Simulation summary

Q: What does r²SCAN+U+rVV10 give for the (0001) TlCu5O3 surface (P-3m1, no. 164)?
A: The surface energy per unit area is 0.23 J m-2.